When Zr on Hf's site next to a vacancy of Hf in HfO2 (Pca21) is calculated with PBE0 (remark: Zr_Hf–v_Hf can rearrange into a lower defect; v_Hf can rearrange into a lower defect), the pairing energy (positive means attraction) for (Zr_Hf-V_Hf)^{-2} formed from Zr_Hf^{0} + V_Hf^{-2} is 0.09 eV.
When a defect pair of a titanium-on-silicon substitution and an oxygen-on-carbon substitution in 4H-carborundum is calculated with r²SCAN, the pairing energy (positive means attraction) for (O_C-Ti_Si)^{+2} formed from O_C^{+2} + Ti_Si^{0} is 0.89 eV, the pairing energy (positive means attraction) for (O_C-Ti_Si)^{+1} formed from O_C^{+1} + Ti_Si^{0} is 1.21 eV, the pairing energy (positive means attraction) for (O_C-Ti_Si)^{0} formed from O_C^{0} + Ti_Si^{0} is 1.49 eV and the pairing energy (positive means attraction) for (O_C-Ti_Si)^{-1} formed from O_C^{0} + Ti_Si^{-1} is 1.91 eV.